At the PET-OMat-S (machine-learned potential) level, SnSi$_{3}$ in Pmn2$_{1}$ shows a frequency of the highest optical mode at Γ in the computed cell of 472.6 1/cm.
At the r2SCAN meta-GGA level, Mg3Pb4S7 in R-3m shows a lowest optical phonon frequency at Γ (imaginary shown as negative) of 30.64 1/cm.
According to r2SCAN meta-GGA, In$_{3}$Al$_{2}$P$_{2}$As$_{3}$ in R3m (+1% biaxial strain parallel to (0001)) has a lowest optical phonon frequency at Γ (imaginary shown as negative) of 37.80 1/cm.
At the r2SCAN+rVV10 level, PdCuZnAl in F$\bar{4}$3m shows an E$_{form}$ of -0.47 eV per atom.
At the ωB97X level, Ga$_{2}$AlB$_{3}$N$_{2}$P$_{4}$ in Cm shows a calculated E$_{g}$^dir of 5.918 eV.
At the HSE06 hybrid DFT level, ScAgCr2O8 in I-4m2 shows a calculated E$_{g}$^dir of 2.113 eV and a hole effective mass (harmonic mean over directions) of 2.653 mₑ.
According to RS-DDH, SnCdSeTe in P6$_{3}$mc has a calculated E$_{g}$^dir of 0.867 eV.
According to HSE06+D3, TeSe$_{2}$ in C2 has a calculated bandgap energy of 1.63 eV.
At the MACE-MPA-0 (machine-learned potential) level, Na$_{2}$H$_{2}$ClF$_{3}$ in Pm shows a lowest optical phonon frequency at Γ (imaginary shown as negative) of 52.60 1/cm.
At the r2SCAN meta-GGA level, MgCu$_{2}$GeSe$_{4}$ in I$\bar{4}$2m (under uniaxial strain of +1.5% in the [001] direction) shows a calculated bandgap energy of 0.42 eV.
At the vdW-DF3-opt2 level, BaCdSnO$_{4}$ in Pmc2$_{1}$ shows a mean atomic volume of 15.3 Å^3/atom.
At the EAM (force field) level, Mo$_{5}$Al in Cmmm shows a B$_{0}$ of 198 GPa.